r2SCAN+rVV10 run on CaLaTe2 (space group R-3m, no. 166) (remark: metallic, and in good metals electrons carry most of the heat) finished: bulk over shear modulus = 1.83, longitudinal sound speed = 3.96 km/s, transverse sound speed = 2.23 km/s, mean sound speed = 2.48 km/s, Debye temperature = 231 K, minimum lattice thermal conductivity = 0.46 W/(m K)
r2SCAN+rVV10 run on LaYAsSe (space group R3m, no. 160) (remark: metallic, and in good metals electrons carry most of the heat) finished: bulk over shear modulus = 1.68, longitudinal sound speed = 4.83 km/s, transverse sound speed = 2.78 km/s, mean sound speed = 3.09 km/s, Debye temperature = 309 K, minimum lattice thermal conductivity = 0.65 W/(m K)
r2SCAN+rVV10 run on C10H18N2NiO8 (space group P21/c, no. 14) finished: bulk over shear modulus = 1.99, longitudinal sound speed = 4.55 km/s, transverse sound speed = 2.49 km/s, mean sound speed = 2.78 km/s, Debye temperature = 399 K, minimum lattice thermal conductivity = 1.2 W/(m K)
r2SCAN run on NiRuSi2 (space group P21, no. 4) (remark: metallic, and in good metals electrons carry most of the heat) finished: bulk over shear modulus = 2.17, longitudinal sound speed = 7.06 km/s, transverse sound speed = 3.77 km/s, mean sound speed = 4.21 km/s, Debye temperature = 548 K, minimum lattice thermal conductivity = 1.6 W/(m K)
r2SCAN run on SnNb3(PO4)6 (space group R3, no. 146) finished: bulk over shear modulus = 1.82, longitudinal sound speed = 5.85 km/s, transverse sound speed = 3.30 km/s, mean sound speed = 3.67 km/s, Debye temperature = 450 K, minimum lattice thermal conductivity = 1.2 W/(m K)
r2SCAN+rVV10 run on C12H17ClFNO (space group P21, no. 4) finished: bulk over shear modulus = 2.76, longitudinal sound speed = 3.98 km/s, transverse sound speed = 1.97 km/s, mean sound speed = 2.21 km/s, Debye temperature = 319 K, minimum lattice thermal conductivity = 1.0 W/(m K)
r2SCAN run on Au2Sb (space group Cmcm, no. 63) (remark: metallic, and in good metals electrons carry most of the heat) finished: bulk over shear modulus = 6.28, longitudinal sound speed = 3.06 km/s, transverse sound speed = 1.11 km/s, mean sound speed = 1.26 km/s, Debye temperature = 136 K, minimum lattice thermal conductivity = 0.39 W/(m K)
r2SCAN run on RhInSn (space group I4/mmm) (remark: metallic, and in good metals electrons carry most of the heat) finished: bulk over shear modulus = 2.19, longitudinal sound speed = 4.26 km/s, transverse sound speed = 2.27 km/s, mean sound speed = 2.54 km/s, Debye temperature = 273 K, minimum lattice thermal conductivity = 0.64 W/(m K)
r2SCAN run on CaMg4Si3 (space group P4/mmm, no. 123) (remark: metallic, and in good metals electrons carry most of the heat) finished: bulk over shear modulus = 1.45, longitudinal sound speed = 7.23 km/s, transverse sound speed = 4.33 km/s, mean sound speed = 4.79 km/s, Debye temperature = 514 K, minimum lattice thermal conductivity = 1.1 W/(m K)
r2SCAN run on Ti3MnRh2Al3 (space group P-62m, no. 189) (remark: metallic, and in good metals electrons carry most of the heat) finished: bulk over shear modulus = 2.31, longitudinal sound speed = 6.57 km/s, transverse sound speed = 3.44 km/s, mean sound speed = 3.85 km/s, Debye temperature = 469 K, minimum lattice thermal conductivity = 1.3 W/(m K)
r2SCAN+rVV10 run on ZnBr2 (space group I41/acd, no. 142) finished: bulk over shear modulus = 1.61, longitudinal sound speed = 2.41 km/s, transverse sound speed = 1.40 km/s, mean sound speed = 1.56 km/s, Debye temperature = 152 K, minimum lattice thermal conductivity = 0.31 W/(m K)
r2SCAN run on ScFe2Ga2C (space group P4/mmm, no. 123) (remark: metallic, and in good metals electrons carry most of the heat) finished: bulk over shear modulus = 1.79, longitudinal sound speed = 5.95 km/s, transverse sound speed = 3.37 km/s, mean sound speed = 3.74 km/s, Debye temperature = 470 K, minimum lattice thermal conductivity = 1.3 W/(m K)